Calculated properties

According to DFT (r2SCAN), Sb2O3 in R-3c, #167 has a formation enthalpy of -1.20 eV per atom. Experimentally, Sb2O3 (phase not stated) has a formation enthalpy of -699.2 kJ/mol (298 K).

At the DFT (r2SCAN) level, Rb3Tl4I7 in R3, #146 shows a formation enthalpy of -1.17 eV per atom.

At the r2SCAN+rVV10 level, Hf2TeSe3 in C2/m shows a formation enthalpy of -1.40 eV per atom.

At the DFT (r2SCAN) level, CeTh3O8 in C2/m shows a formation enthalpy of -4.07 eV per atom.

According to DFT (r2SCAN), Ta9Bi2N4 in P-3 has a formation enthalpy of -0.72 eV per atom.

At the hybrid DFT (HSE06) level, Ra2ZnTeO6 in Fm-3m, #225 shows a formation enthalpy of -1.92 eV per atom.

According to r2SCAN+rVV10, Sr3PbSe4 in I4/mmm, #139 has a formation enthalpy of -1.96 eV per atom.

At the r2SCAN+rVV10 level, KSn6Ge24MoTe32 in R3m, #160 shows a formation enthalpy of -0.08 eV per atom.

At the DFT (r2SCAN) level, Heusler Pd2MnGe shows a formation enthalpy of -0.43 eV per atom.

At the DFT (r2SCAN) level, CaAu5 in P6/mmm, #191 shows a formation enthalpy of -0.43 eV per atom.

According to r2SCAN+rVV10, PbZn4SnO4 in P1, #1 has a formation enthalpy of -1.22 eV per atom.

According to DFT (r2SCAN), ZrNbNi6 in Pmm2 has a formation enthalpy of -0.33 eV per atom.

At the DFT (r2SCAN) level, GeRuIrTe3 in Pca2_1, #29 shows a formation enthalpy of -0.30 eV per atom.

According to DFT (r2SCAN), Co16BeAl15 in Cmmm, #65 has a formation enthalpy of -0.51 eV per atom.

According to r2SCAN+rVV10, Li2Ge(OH)6 in P-3, #147 has a formation enthalpy of -1.51 eV per atom.

According to r2SCAN+rVV10, Na2LiAgP2O7 in C222_1, #20 has a formation enthalpy of -2.24 eV per atom.

According to r2SCAN+rVV10, CsBiO2 in C2/c has a formation enthalpy of -1.50 eV per atom.

According to r2SCAN+D4, Y2Ge2Te5 in P-3m1, #164 has a formation enthalpy of -0.88 eV per atom.

At the DFT (r2SCAN) level, Sr12Be17O29 in F-43m, #216 shows a formation enthalpy of -2.98 eV per atom.

At the r2SCAN+rVV10 level, NaAl5Ge in P4/nmm, #129 shows a formation enthalpy of -0.07 eV per atom.

According to r2SCAN+rVV10, Na3ScCl6 in P1 has a formation enthalpy of -2.27 eV per atom.

According to DFT (r2SCAN), Li2MgSiTe3Se in Pc has a formation enthalpy of -0.85 eV per atom.

At the DFT (r2SCAN) level, CsKAuTeCl in Cmc2_1, #36 shows a formation enthalpy of -1.35 eV per atom.

According to DFT (r2SCAN), Ir2CuP2Br in I4/mmm, #139 has a formation enthalpy of -0.48 eV per atom.

According to DFT (r2SCAN), Hg3ScHf5N5 in P3m1 has a formation enthalpy of -1.45 eV per atom.

At the DFT (r2SCAN) level, Ti2InC in R-3m, #166 shows a formation enthalpy of -0.77 eV per atom.

According to DFT (r2SCAN), AcCoSi3 in I4mm, #107 has a formation enthalpy of -0.50 eV per atom.

According to DFT (r2SCAN), LiThB4C4 in P4/mnc, #128 has a formation enthalpy of -0.30 eV per atom.

According to r2SCAN+rVV10, CsNbO3 in Fd-3m, #227 has a formation enthalpy of -2.70 eV per atom.

At the r2SCAN+rVV10 level, Hg2PdAu2F18 in P-3, #147 shows a formation enthalpy of -1.30 eV per atom.

According to DFT (r2SCAN), Hf5C4Bi3 in C2/m, #12 has a formation enthalpy of -0.77 eV per atom.

According to DFT (r2SCAN), MnP-type RuP (spin polarisation off) has a formation enthalpy of -0.62 eV per atom.